Simulation summary

formula  case  theory  remark  quadrupole coupling C_Q of ¹⁷O [MHz]
amorphous InGaZnO4 (cooled at 3 K/ps)  O atom (bonded to 2 In, 1 Ga and 1 Zn; 3.19 Å from the defect) at interstitial H (charge +1; as a hydroxyl; nearest metals Zn at 2.3 Å, Ga at 2.4 Å, Zn at 2.4 Å, In at 2.6 Å and Zn at 2.7 Å)  HSE06 on r2SCAN geometries  such values missed their lab check; a learned potential made the glass  -3.06